{"formula": "C2H5* → CH3CH* + H* on Rh(211)", "xc": "optB88-vdW//rev-vdW-DF2", "remark": "not checked against measurements", "ΔEr (each adsorbed species calculated separately) [eV]": -0.19}
{"formula": "Mo(C2H5)F4* → MoF4* + C2H5* on Mo(110)", "xc": "optB88-vdW//rev-vdW-DF2", "remark": "this method puts whole depositions too far uphill", "ΔEr (each adsorbed species calculated separately) [eV]": -0.72}
{"formula": "reaction Ru(dmpd)2* → Ru(dmpd)* + dmpd* on Ru(10-15)", "case": "dmpd: 2,4-dimethylpentadienyl", "xc": "rev-vdW-DF2", "remark": "this method puts whole depositions too far uphill", "ΔEr (each adsorbed species calculated separately) [eV]": -2.33}
{"formula": "decomposition of surface-bound CO2 to surface-bound CO and O on Ir(111) with 3.9 coadsorbed C atoms per nm²", "case": "1.03 nm² surface supercell", "xc": "rev-vdW-DF2", "remark": "not checked against measurements; the search may have missed a lower arrangement of the layer", "ΔEr (each adsorbed species calculated separately) [eV]": -0.18}
{"formula": "SiOCH, modeled as methylated amorphous SiO2 with 2.8 Si-CH3 and 1.4 OH per nm²", "case": "reaction OH* + CF3C2H4SH → C3H4F3S* + H2O, 1.45 nm² surface unit cell", "xc": "r2SCAN+rVV10", "remark": "not checked against measurements; one patch of a glass that a learned potential made; the slab may have a lower form", "reaction energy from the separated reactants to the adsorbed products [eV]": 0.06, "energy of the separated products relative to the separated reactants [eV]": 0.43, "annealed-surface reaction energy, separated reactants to separated products [eV]": 0.30, "desorption energy of the gaseous by-product [eV]": 0.37}
{"formula": "amorphous HfO2 with 6.7 OH per nm²", "case": "reaction [C4H9S]* + MoO2Cl2 → Cl* + [C4H9S]MoO2Cl at a full inhibitor layer of butanethiol (bound by BuSH + OH* → C4H9S* + H2O; 3.3 per nm²), 1.19 nm² cell", "xc": "optB88-vdW//r2SCAN+rVV10", "remark": "not checked against measurements; in the adsorbed product the ligand only bridges to the surface; one patch of a glass that a learned potential made", "reaction energy from the separated reactants to the adsorbed products [eV]": -0.68}
{"formula": "pristine W(110)", "case": "reaction Ta(NMe2)5 → Ta(NMe2)4* + NMe2* (Ta(NMe2)5 = pentakis(dimethylamido)tantalum) at a full inhibitor layer of butanethiol (bound by BuSH → C4H9* + S* + ½ H2; 2.7 per nm²), 1.48 nm² surface unit cell", "xc": "rev-vdW-DF2//r2SCAN+rVV10", "remark": "not checked against measurements; a product has no bond to the surface, and might desorb; the inhibitors move aside, over an unknown barrier", "reaction energy from the separated reactants to the adsorbed products [eV]": 0.22}
{"formula": "fluorine transfer from adsorbed SiCl3F to the Si-terminated (10-11) surface of hexagonal MoSi2 to form adsorbed SiCl3", "xc": "rev-vdW-DF2", "remark": "not checked against measurements", "ΔEr (each adsorbed species calculated separately) [eV]": -0.25}
{"formula": "bare Cu(111)", "case": "reaction HfCp(NMe2)3 → Hf(C5H5)(NMe2)2* + NMe2* (HfCp(NMe2)3 = (cyclopentadienyl)tris(dimethylamido)hafnium) at a full inhibitor layer of ethanol (bound by EtOH → C2H5O* + ½ H2; 4.7 per nm²), 1.48 nm² cell", "xc": "r2SCAN+rVV10", "remark": "not checked against measurements; a surface atom is drawn up, over an unknown barrier; includes a rearrangement of the surface; the inhibitors move aside, over an unknown barrier", "reaction energy from the separated reactants to the adsorbed products [eV]": 0.41}
{"formula": "Cl atom transfer from adsorbed SiCl3I to the Si-terminated TaSi2(10-12) surface, leaving SiCl2I*", "xc": "r2SCAN+rVV10//rev-vdW-DF2", "remark": "not checked against measurements", "ΔEr (each adsorbed species calculated separately) [eV]": -1.31}
{"formula": "reaction SiCl* → Cl* + Si* on Ru/Si-terminated CsCl-type RuSi(110)", "xc": "r2SCAN+rVV10//rev-vdW-DF2", "remark": "not checked against measurements", "ΔEr (each adsorbed species calculated separately) [eV]": 0.86}
{"formula": "Si3H8(ad) + Br(ad) → SiH3SiH2SiH2(ad) + HBr(ad) on TiSi2(021) (C49 phase, Si termination, a < c < b)", "xc": "RPBE//rev-vdW-DF2", "remark": "not checked against measurements; an adsorbate has partly split", "ΔEr (each adsorbed species calculated separately) [eV]": 0.70}